| crystal | symmetry | system | method | remark | heat of formation [eV/atom] |
|---|---|---|---|---|---|
| rhombohedral platinum tungsten telluride (PtWTe4) | R-3m, no. 166 | - | LDA | doubtful: it includes the strain energy of another functional's geometry | 0.06 |
| tetragonal barium platinum palladium phosphide (Ba2Pt2Pd2P3) | I-4m2, no. 119 | - | HSE | - | -1.00 |
| monoclinic C4O6 | P2_1/c, no. 14 | - | HSE06+D3(BJ) | doubtful: it includes the strain energy of another functional's geometry | -0.72 |
| hexagonal intermetallic Zr5Bi4 | P6_3/mcm, no. 193 | - | PET-MAD-S 1.6 (machine-learned potential) | - | -0.42 |
| orthorhombic manganese gold silicide (Mn2Au5Si) | Pbam, no. 55 | - | PET-OMat-S (machine-learned potential) | - | -0.02 |
| Al4MnCu | P4/mmm | - | SCAN+rVV10 | doubtful: it includes the strain energy of another functional's geometry | -0.21 |
| Ti4Ni | I4/m | - | SevenNet-0 (machine-learned potential) | - | -0.21 |
| trigonal Ni5Cu4Ge2Sb | P3m1, no. 156 | - | r²SCAN | doubtful: the cells may differ in a second way, such as a distortion that only some of them made, so their differences needn't come from the stated change | -0.04 |
| orthorhombic intermetallic Co5Ga3 | Cmmm, no. 65 | - | GGA-PBEsol | - | -0.19 |
| tetragonal Rb2NbO3F | I4mm, no. 107 | - | r²SCAN | - | -2.83 |
| rhombohedral As3SbSTe5 | R3m, no. 160 | - | r2SCAN+D3(BJ) | - | 0.00 |
| rhombohedral lead tin mercury telluride (Pb2SnHg2Te5) | R3m, no. 160 | - | r²SCAN | - | -0.27 |
| tetragonal ruthenium germanide (Ru8Ge) | I4/mmm, no. 139 | - | optB86b-vdW | - | 0.06 |
| hexagonal molybdenum rhenium sulfide (MoReS4) | P-6m2, no. 187 | - | rev-vdW-DF2 | - | -0.71 |
| PtTiGeSi | P4mm | - | r²SCAN | - | -0.43 |
| As3TeS2 | P-3m1 | - | PET-MAD-S 1.6 (machine-learned potential) | doubtful: it includes the strain energy of another functional's geometry | -0.01 |
| cubic intermetallic NbWMn2 | Fm-3m, no. 225 | - | optB86b-vdW | - | -0.03 |
| rhombohedral intermetallic Co4ZnGa3 | R-3m, no. 166 | - | PET-OMat-S (machine-learned potential) | - | -0.23 |
| rhombohedral In4Al3As4Sb3 | R3m, no. 160 | - | PET-OMAD-S (machine-learned potential) | - | -0.17 |
| murchisite (Cr5S6) | P-31c | - | r²SCAN | not the ground state | -0.96 |
| monoclinic Cd5MgS5Se | Cm, no. 8 | - | r²SCAN | - | -0.92 |
| monoclinic magnesium cadmium tin oxide (Mg2CdSn3O6) | Cm, no. 8 | - | rev-vdW-DF2 | - | -1.78 |
| hexagonal barium magnesium silicide (BaMgSi) | P6_3/mmc, no. 194 | - | LDA | doubtful: it includes the strain energy of another functional's geometry | -0.33 |
| Ba3CaGe2O9 | P-3m1 | - | BEEF-vdW | doubtful: it includes the strain energy of another functional's geometry | -2.24 |
| MnAuZn6 | P4/mmm | spins ferromagnetic | r²SCAN | doubtful: it includes the strain energy of another functional's geometry | -0.10 |
| NbIrGa5 | P4/mmm | - | PET-OMat-S (machine-learned potential) | - | -0.26 |
| hexagonal intermetallic Y3Co2In4 | P-6, no. 174 | - | r2SCAN+rVV10 | - | -0.42 |
| tetragonal intermetallic V2Au3Zn | P4/mmm, no. 123 | - | r²SCAN | not the ground state; doubtful | -0.03 |
| tetragonal iron oxide (Fe4O5) | I4/m, no. 87 | - | GGA-PBEsol | - | -1.05 |
| rhombohedral SnSi7C2Ge6 | R3m, no. 160 | - | BEEF-vdW | - | 0.26 |
| Sn6S5 | C2/m | - | GGA-PBEsol | - | -0.36 |
| rhombohedral lead scandium bismuth oxide (Pb2ScBiO6) | R-3, no. 148 | - | MACE-MPA-0 (machine-learned potential) | - | -1.76 |